Computed values

Compound & Space group & Case & Method & Remark & Result \\
\hline
Co-Al compound Co5Al6 & C2/m, No. 12 & Pt at the Co position (14-fold site), 1-in-15 replacement & HISS & - & density of states within about 0.4 eV of the Fermi level 0.230 states/eV per atom \\
strontium bismuth oxide (SrBi2O4) & C2/m, No. 12 & Zr at the Bi position (site 2 of 2), 1-in-8 replacement & vdW-DF-cx & - & theoretical widest gap near the Fermi level 1.665 eV; theoretical gap between filled and empty levels 0.429 eV \\
WAgCu & I4mm & (110) surface, 13.5 Å film & r²SCAN & - & mean distance to the nearest neighbour 2.613 Å; distance between the film's outermost nuclei 11.85 Å; shortest distance between two atoms 2.523 Å \\
manganese nickel gold nitride (Mn4NiAuN2) & P-6m2, No. 187 & (11-20) surface, slab thickness = 7.0 Å & HSE & - & density of states within about 0.2 eV of the Fermi level 0.260 states/eV per atom; spin polarisation near the Fermi level 0.67 %; largest spin moment on one atom 3.668 μB \\
chalcopyrite LiAlTe2 & - & (110) surface, slab thickness = 11.2 Å & DFT-LDA & - & theoretical band gap 2.1 eV \\
CdSbP & C2, No. 5 & - & HISS & - & theoretical smallest direct gap 1.644 eV; hole mass (harmonic mean over directions) 0.194 m_e \\
Fe-Ni compound Fe3Ni5 & Cmmm, No. 65 & Ru at the Fe position (next to 4 Fe and 8 Ni), 1-in-12 replacement & r²SCAN+rVV10 & - & density of states within about 0.4 eV of the Fermi level 0.639 states/eV per atom; spin polarisation near the Fermi level -49.61 %; net spin moment of the cell 48.07 μB; largest spin moment on one atom 3.135 μB \\
BGe5N8 & P1, No. 1 & two widely spaced dopants & HSE & doubtful: the moment doesn't fit the electron count, so bands are partly filled on this k-mesh & theoretical widest gap near the Fermi level 2.926 eV; theoretical gap between filled and empty levels 0.000 eV; net spin moment of the cell 1 μB; largest spin moment on one atom 0.519 μB \\